Cd4SnSiO8 in P2/m, at 1.5 GPa
functional: LAK
mean electron mass: 0.20 m_e

Al2BaO6Pb in No. 148
functional: GGA-PBEsol
mean electron mass: 0.47 m_e

InOS2Y in No. 129
functional: GGA-PBEsol
mean electron mass: 0.98 m_e

Cd4Ga6O12S in No. 217
functional: GGA-PBEsol
mean electron mass: 0.24 m_e

Si3GeS8 in I-42m
functional: rev-vdW-DF2
mean electron mass: 0.49 m_e

Cl2O2Sn2Zn in No. 12
functional: r²SCAN
mean electron mass: 0.49 m_e

C8H18N2Se4 in No. 12, on the lattice of C8H18N2S4
functional: rVV10
mean electron mass: 1.41 m_e

delafossite CuLaO2 in No. 166, -3% biaxial strain in the (11-20) plane
functional: HSE
mean electron mass: 0.62 m_e

AgBrCaTe in No. 166
functional: rMS-RPBEl
mean electron mass: 0.31 m_e

Cl4Te in No. 141
functional: rSCAN
mean electron mass: 1.35 m_e

Cd2Pb3S5 in No. 160
functional: rev-vdW-DF2
mean electron mass: 0.25 m_e

rutile O2Sn, +3% biaxial strain in the (100) plane
functional: r²SCAN
mean electron mass: 0.19 m_e
measured: unstrained O2Sn (P42/mnm): electron mass 0.3 m_e (density-of-states)

Ba3Bi2 in No. 167
functional: GGA-PBEsol
mean electron mass: 0.15 m_e

Ag3NbS2Se2 in No. 35
functional: r²SCAN
remark: doubtful
mean electron mass: 1.26 m_e

Ba2LaO6Ta in No. 14, +2.25% shear strain between [001] and [010]
functional: GGA-PBEsol
mean electron mass: 0.73 m_e

Be2CdSe5Zn2 in No. 119
functional: r²SCAN
mean electron mass: 0.18 m_e